DFT results

SeO₂ (Cmce, #64), spin-unpolarized by r2SCAN+rVV10 -> volumetric mass density 3.77 g/cc, atomisation energy per atom 3.52 eV/atom; vs lab value: SeO2 (selenolite, P42/mbc): density 4.162 g/cm³
Mo₅N₄ (P3m1, #156) by r2SCAN -> volumetric mass density 9.24 g/cc, atomisation energy per atom 5.71 eV/atom, DOS at EF 0.41 per eV per atom
ZrTiGe₂N₅ (R3m, #160) by r2SCAN -> ΔHf -0.90 eV/atom
Mn₃InAl₅ (P4/nmm, #129) by r2SCAN -> ΔHf -0.17 eV/atom
CaTi2Te5 (C2/m) by r2SCAN -> volumetric mass density 5.44 g/cc, energy relative to competing phases 43 meV per atom, DOS at EF 0.37 per eV per atom
MnCuZnP₂ (P2₁/c, #14) by r2SCAN+rVV10 -> ΔHf -0.27 eV/atom
SnPO₃Cl₃ (P1̄, #2), (101̄) facet by r2SCAN -> surface energy γ 0.10 J m⁻²
CrThS₃ (Pnma, #62) by HSE06 -> theoretical band gap Eg 2.00 eV